Calculated properties

According to DFT-PBE, TiV2NbO8 (Pm, monoclinic) (strained +2.25% in shear between [010] and [100]) has a net magnetization of 0.23 μB/atom.
At the DFT-PBEsol level, CoPtPdNi (Pmmm) shows a net magnetization of 0.84 μB/atom.
According to DFT-r2SCAN, MgPb3V2O9 (Cm) has a net magnetization of 0.00 μB/atom.
At the DFT-r2SCAN level, Ca5V4NiO15 (P-3m1, trigonal) shows a net magnetization of 0.15 μB/atom.
At the DFT-PBEsol level, cobalt aluminate spinel (+3.6% biaxial (001) strain at constant perpendicular cell length) shows a net magnetization of 0.00 μB/atom.
At the LDA+U level, titanium dichloride (P-3m1, trigonal) shows a net magnetization of 0.00 μB/atom.
According to PBE+D3(BJ), VMoS3Se (P3m1, trigonal) has a net magnetization of 0.13 μB/atom.
At the RPBE level, MnFeNi6 (P4/mmm) shows a net magnetization of 1.27 μB/atom.
According to DFT-PBE, CoRhAl2 (P4/mmm) (on the lattice of CoNiAl2) has a net magnetization of 0.06 μB/atom.
According to DFT-PBE, CaMnAsBr (Pmm2) (remark: not the ground state) has a net magnetization of 1.22 μB/atom.
According to DFT-r2SCAN, nickel germanate (Fd-3m, cubic) ((001)-plane biaxial strain: +0.75%) has a net magnetization of 0.57 μB/atom.
At the DFT-HSE06 level, CuAlCr2Te6 (R3, rhombohedral) shows a net magnetization of 0.52 μB/atom.